Ga2AlAs3 (Cc) by PBEsol -> formation energy from the elements -0.34 eV per atom
Hf5ZrN6 (C2/m) by WC (remark: doubtful: it includes the strain energy of another functional's geometry) -> formation energy from the elements -1.89 eV per atom